Simulation summary

We ran learned potential, on a structure that it relaxed and DFT didn't on the (110) surface of Cu3As (I-43d) and found that its oxygen adsorption energy predicted by a machine-learning interatomic potential on a structure optimised by the potential rather than by DFT is 1.32 eV. When the (001) surface plane of tetragonal Mo₁₉Si₅B₁₆ (P-4m2) is calculated with learned potential, on a structure that it relaxed and DFT didn't, the oxygen adsorption energy predicted by a machine-learning interatomic potential on a structure optimised by the potential rather than by DFT is -0.52 eV. When the (0001) surface plane of trigonal MgHf₆N₃S₆ (P-31m) (slab: large) is calculated with learned potential, on a structure that it relaxed and DFT didn't, the oxygen adsorption energy predicted by a machine-learning interatomic potential on a structure optimised by the potential rather than by DFT is 1.57 eV. We ran learned potential, on a structure that it relaxed and DFT didn't on the (001) surface plane of orthorhombic Fe₃Rh₂Ga (Immm) (slab: large) and found that its oxygen adsorption energy predicted by a machine-learning interatomic potential on a structure optimised by the potential rather than by DFT is 0.61 eV. When the (001) surface plane of monoclinic MnFe₃Pt₅ (Cm) (slab: large) is calculated with learned potential, on a structure that it relaxed and DFT didn't, the oxygen adsorption energy predicted by a machine-learning interatomic potential on a structure optimised by the potential rather than by DFT is 1.02 eV. When the (111) surface plane of cubic HfCoPt₆ (Fm-3m) (slab: large) is calculated with learned potential, on a structure that it relaxed and DFT didn't, the oxygen adsorption energy predicted by a machine-learning interatomic potential on a structure optimised by the potential rather than by DFT is -0.02 eV, the E_ads of CO (MLIP energy and geometry, no DFT relaxation) is -1.59 eV and the E_ads(O) − E_ads(CO) (ML potential energies and geometry, not DFT-relaxed) is 1.56 eV. When the (10-10) surface plane of hexagonal Pd₃Pt₃SiBi₂ (P-62m) (slab: large) is calculated with learned potential, on a structure that it relaxed and DFT didn't, the oxygen adsorption energy predicted by a machine-learning interatomic potential on a structure optimised by the potential rather than by DFT is 1.90 eV, the E_ads of OH (MLIP energy and geometry, no DFT relaxation) is 0.59 eV and the E_ads(O) − E_ads(OH) (ML potential energies and geometry, not DFT-relaxed) is 1.31 eV. We ran learned potential, on a structure that it relaxed and DFT didn't on the (0001) surface plane of hexagonal Hf₂Se₃ (P6₃/mmc) (slab: large) and found that its oxygen adsorption energy predicted by a machine-learning interatomic potential on a structure optimised by the potential rather than by DFT is -0.68 eV. We ran learned potential, on a structure that it relaxed and DFT didn't on the (013) surface plane of orthorhombic Nd₂Se₃ (Pnma) and found that its oxygen adsorption energy predicted by a machine-learning interatomic potential on a structure optimised by the potential rather than by DFT is 0.30 eV, its sulfur adsorption energy predicted by a machine-learning interatomic potential on a structure optimised by the potential rather than by DFT is -0.45 eV and its E_ads(O) − E_ads(S) from an MLIP (MLIP-relaxed structure, no DFT relaxation) is 0.75 eV. We ran learned potential, on a structure that it relaxed and DFT didn't on the (0001) surface plane of trigonal MnNi₂Pt₃ (P-3m1) and found that its oxygen adsorption energy predicted by a machine-learning interatomic potential on a structure optimised by the potential rather than by DFT is 1.36 eV. We ran learned potential, on a structure that it relaxed and DFT didn't on the (100) surface plane of tetragonal Ti₄NiCd₄ (I4/mmm) (slab: large) and found that its oxygen adsorption energy predicted by a machine-learning interatomic potential on a structure optimised by the potential rather than by DFT is -2.75 eV.